{"compound": "interstitial O near the interface of amorphous Al2O3 on amorphous InGa3Zn2O8", "system": "5.4 Å into the amorphous Al2O3 from interface 1, bonded to 1 Al + 1 O at charge 0, bonded to 3 Al at charge -2", "method": "HSE", "remark": "one site in one model; a metastable level; this method missed its lab check", "0/-1 CTL referenced to the VBM of amorphous InGa3Zn2O8 [eV]": 2.67, "CTL (0/-1) depth below the a-InGa3Zn2O8 CBM [eV]": 0.19, "0/-1 CTL referenced to the VBM of amorphous Al2O3 [eV]": 2.31, "CTL (0/-1) depth below the a-Al2O3 CBM [eV]": 3.13, "-1/-2 CTL referenced to the VBM of amorphous InGa3Zn2O8 [eV]": 1.28, "CTL (-1/-2) depth below the a-InGa3Zn2O8 CBM [eV]": 1.58}
{"compound": "N_O near the a-HfO2/a-InGa3Zn2O8 interface", "system": "1.9 Å into the amorphous HfO2 from interface 1, at a site bonded to 3 Hf + 1 Zn", "method": "TASK", "remark": "one site in one model; a metastable level in HSE06; the same calculation in HSE06 missed its lab check", "0/-1 CTL referenced to the VBM of amorphous InGa3Zn2O8 [eV]": 1.33}